Compound; Space group; Case; Functional; Remark; Result; measured
Sr3NiO4; Pmmn; -; r2SCAN+U; -; formation energy -2.56 eV per atom; -
CrB-type manganese monoboride; -; double counting: fixed, bands: r2scan, kelvin: 600; r2SCAN+DMFT at 600 K with a fixed double counting, paramagnetic; -; "paramagnet's gap by DMFT 0.0 eV; largest instantaneous local moment along one axis by DMFT 2.17 μB"; MnB (Pnma): band gap = 0 eV (a metal, no gap)
Zr3VO; Pm-3m; -; DFT-r2SCAN; -; formation energy -1.06 eV per atom; -
BiFeSiO5; C2/c; -; DFT-HSE06; -; net magnetic moment 0.00 μB per atom; -
Bi2HgO6; P4_2/mnm; -; DFT-r2SCAN; -; "density 9.25 g/cm³; cohesive energy 3.18 eV/atom; states at Fermi level 0.231 per eV per atom"; -
Mo3Mn2Ru4Zn2Al; I4/mmm; -; DFT-r2SCAN; the magnetic order is undecided; "largest atomic moment 3.00 μB; magnetisation 0.21 T; size of the spin polarisation at Fermi level 35 %; lead of parallel spins over the best other order 2 meV per magnetic atom"; -
Ba2MnO4; I4/mmm; -; r2SCAN+U; -; "shear modulus 57 GPa; Young's modulus 145 GPa"; -
Ag2Cu2O2(SeO3); P-1; -; r2SCAN+rVV10; -; "largest atomic moment 0.56 μB; magnetisation 0.00 T"; -